First-principles data

According to HSE06 at r2SCAN's lattice, N on P's site next to Te on P's site in zinc-blende GaP in F-43m (charge +1, Cs symmetry, local vibrational mode: the 2nd highest of 3) has a harmonic vibrational frequency (64-site supercell, single k-point) of 493 1/cm.

At the r2SCAN+rVV10 level, the band of the O-H stretch of weakly hydrogen-bonded OH bonded to three La (2 modes per cell) at the reacting site after the step O-H* + MoO2Cl2 → O-MoO2Cl* + HCl on hydroxylated hexagonal La2O3(0001), with 10.0 OH per nm² (1.2 nm² cell) (remark: such values missed their lab check in r2SCAN+rVV10; one of several forms of this termination; the product may have lower forms) shows an intensity-weighted average harmonic wavenumber of 3760 1/cm and a harmonic band position after H → D exchange of 2738 1/cm.

According to r2SCAN+rVV10, the band of the bend of SiH bonded to three Si (8 modes per cell) at the reacting site after the step GeCl4(g) → GeCl3* + Cl* (at two bonded surface atoms (bare Si and bare Si)) on otherwise H-covered Si(110) (1.3 nm² cell) (remark: the product may have lower forms) has an intensity-weighted average harmonic wavenumber of 631 1/cm and a harmonic band position after H → D exchange of 473 1/cm.

At the r2SCAN+rVV10 level, the band of the scissor of SiH2 bonded to C and Ge (one mode per cell) at the reacting site after the step SiH3CH3(g) → SiH2CH3* + H* (at the two atoms of one dimer (bare Ge and bare Ge)) on (2×1) reconstruction of clean Ge(001) (in-plane cell area of 2.6 nm²) (remark: the product may have lower forms) shows a harmonic normal-mode frequency of 936 1/cm and a harmonic band position after H → D exchange of 688 1/cm.

According to GGA-PBEsol, the band of the O-H stretch of hydrogen-bonded OH bonded to Si (2 modes per cell) at the reacting site before the step O-H* + SiMe3(NMe2) → O-SiMe3* + HNMe2 on β-Si₃N₄(0001) with 6.0 OH/nm² and 6.0 NH/nm² (in-plane cell area of 1.5 nm²) (remark: such values missed their lab check in r2SCAN+rVV10) has an intensity-weighted average harmonic wavenumber of 3273 1/cm.

At the RPBE at r2SCAN's lattice level, N on O's site next to Ti on Mg's site in MgO in Fm-3m (charge 0, C4v symmetry, local vibrational mode: the only one, mainly a stretch of Ti-N) (remark: its lab check passed, but had no case like this) shows a mode frequency (harmonic) of 770 1/cm.

At the r2SCAN+rVV10 level, the band of the Ge-O stretch of O bonded to Ge and Hf (mixed with the Hf-O stretch of O bonded to Ge and Hf; one mode per cell) at the reacting site after the step Ge-O-H* + HfCl4 → Ge-O-HfCl3* + HCl (earlier: GeCl4 binds at O-H and loses Cl as HCl, then H2O replaces the grafted group's Cl with OH, releasing HCl (three times)) on α-cristobalite SiO₂(101) surface with 4.9 single silanol groups per nm² (in-plane cell area of 1.6 nm²) (remark: such values missed their lab check in r2SCAN+rVV10; the product may have lower forms) shows a harmonic normal-mode frequency of 854 1/cm and a harmonic band position after H → D exchange of 851 1/cm.

According to rev-vdW-DF2, the band of the C-C stretch of CH bonded to two C and Ru (mixed with the bend of CH bonded to two C and two Ru; the 4th highest in wavenumber of 4 such; one mode per cell) at the reacting site after the step RuCp2 → C10H9Ru* + H* (RuCp2 dissociates at a C-H bond of a ring) on bare Ru(0001) (1.0 nm² cell) (remark: such values missed their lab check in r2SCAN+rVV10; the product may have lower forms) has a harmonic normal-mode frequency of 1048 1/cm.

According to RPBE at r2SCAN's lattice, a nearest-neighbor Fe_Ga–S_N pair in GaN (charge 0, Cs symmetry, local vibrational mode: the 2nd highest of 3, in a phonon gap) (remark: its lab check passed, but had no case like this) has a mode frequency (harmonic) of 398 1/cm.

At the r2SCAN+rVV10 level, the band of the O-H stretch of weakly hydrogen-bonded OH bonded to Hf (2 modes per cell) at the reacting site after the step Mo(CO)6 → Mo(CO)5* + CO on hydroxyl-terminated monoclinic HfO₂(-111) with 2.3 terminal and 2.3 bridged OH per nm² (in-plane cell area of 1.3 nm²) (remark: such values missed their lab check in r2SCAN+rVV10; the product may have lower forms) shows an intensity-weighted average harmonic wavenumber of 3801 1/cm and a harmonic band position after H → D exchange of 2766 1/cm.

According to r2SCAN+rVV10, the band of the skeletal bend at CH bonded to two C and Co (mixed with the antisymmetric Co-C stretch of CH bonded to two C and Co; the lower in wavenumber of 2 such; 2 modes per cell) at the reacting site after the step CoCp(CO)2 → Co(C5H5)(CO)* + CO* on clean Ir(111) surface (in-plane cell area of 1.0 nm²) (remark: such values missed their lab check in r2SCAN+rVV10; the product may have lower forms) has an intensity-weighted average harmonic wavenumber of 585 1/cm and a harmonic band position after H → D exchange of 515 1/cm.

At the GGA-PBEsol level, the band of the symmetric stretch of H bonded to B and Mo (mixed with the antisymmetric stretch of H bonded to B and Mo; the highest in wavenumber of 3 such; one mode per cell) at the reacting site after the step BH3 → BH2* + H* on clean Mo(110) surface (in-plane cell area of 1.1 nm²) (remark: such values missed their lab check in r2SCAN+rVV10; the product may have lower forms) shows a harmonic normal-mode frequency of 2243 1/cm.

According to r²SCAN, a nearest-neighbor N_O–Si_Y pair in C-type Y₂O₃ (charge +4, C1 symmetry, local vibrational mode: the highest of 6) (remark: its lab check passed, but had no case like this) has a mode frequency (harmonic) of 966 1/cm, an ω_harm (defect ²⁸Si → ³⁰Si) of 963 1/cm and a harmonic wavenumber after ¹⁴N → ¹⁵N isotopic substitution at the defect N atom of 946 1/cm.

According to HSE06 at r2SCAN's lattice, Al on Ga's site next to interstitial O in β-Ga2O3 in C2/m (charge +1, at a 6-fold site of Ga and a 3-fold site of O, C1 symmetry, local vibrational mode: the only one, mainly a stretch of O-O) (remark: its lab check passed, but had no case like this) has a mode frequency (harmonic) of 1338 1/cm.

At the rev-vdW-DF2 level, the band of the C-H stretch of CH3 bonded to N (the higher in wavenumber of 2 such; one mode per cell) at the reacting site after the step SiMe3(NMe2) → SiMe3* + NMe2* on adsorbate-free InP(110) (in-plane cell area of 1.5 nm²) (remark: the product may have lower forms) shows a harmonic normal-mode frequency of 2865 1/cm.

At the RPBE at r2SCAN's lattice level, a nearest-neighbor Ti_Hf–Hᵢ pair in HfZrO₄ in Pc (polar orthorhombic phase, Hf and Zr in alternate (001) planes, charge 0, C1 symmetry, local vibrational mode: the 2nd highest of 3, a bend or wag of H across its bond to O) shows a mode frequency (harmonic) of 860 1/cm.

According to r2SCAN+rVV10, a loss peak (mostly the O-H stretch of weakly hydrogen-bonded OH bonded to Ga) in the infrared difference spectrum (after less before, reacting groups only, field normal to the surface, 20 cm-1 line width) of the step O-H* + O-SiH2(NHtBu)* → (O)2SiH2* + tBuNH2 (earlier: SiH2(NHtBu)2 binds at O-H and loses NHtBu as tBuNH2) on amorphous InGaZnO₄ slab bearing 6.9 OH per square nanometer of surface (in-plane cell area of 1.2 nm²) (remark: such values missed their lab check in r2SCAN+rVV10; one small patch, and a learned potential made the glass; the product may have lower forms) has a harmonic normal-mode frequency of 3817 1/cm.

According to PBEsol at r2SCAN's lattice, a nearest-neighbor Al_C–B_C pair in cubic C in Fd-3m (charge +1, nearly C3v symmetry, local vibrational mode: the 2nd highest of 2) has a mode frequency (harmonic) of 1345 1/cm.

According to GGA-PBEsol, the band of the Ga-O stretch of OH bonded to Ga (3 modes per cell) at the reacting site after the step O-H* + SiMe3(NMe2) → O-SiMe3* + HNMe2 on GaAs(110), with one OH on each top Ga and one H on each top As (1.4 nm² cell) (remark: the product may have lower forms) has an intensity-weighted average harmonic wavenumber of 608 1/cm.